DFT results

LAK on r2SCAN geometries run on amorphous phase of InGaZnO4 (3 K/ps quench), O atom (bonded to 1 In, 1 Ga and 1 Zn; 2.62 Å from the defect) at an O vacancy (charge +2; the missing O was bonded to 3 In; nearest metals In at 2.3 Å, In at 2.6 Å, In at 2.7 Å, Ga at 2.8 Å and Ga at 3.1 Å) (remark: such values missed their lab check; a learned potential made the glass) finished: nuclear quadrupole coupling constant C_Q of ¹⁷O = 4.26 MHz